DFT results

Compound & System & Functional & Remark & Adsorption energy (negative if bound) [eV] \\
\hline
BCl$_3$/α-cristobalite SiO$_2$(101) with 4.9 Si–CH$_3$ nm⁻² & molecular adsorption, coverage 0.61 nm⁻² & RPBE-D3//r²SCAN+rVV10 & not checked against measurements & -0.26 \\
trifluoroacetylacetone (enol) adsorbed on Si(100)-(2×1), with one H on each dimer atom & molecular adsorption, coverage 0.85 nm⁻² & r²SCAN+rVV10 & not checked against measurements; at best metastable, as a reacted form is lower in r2SCAN+rVV10 & -0.38 \\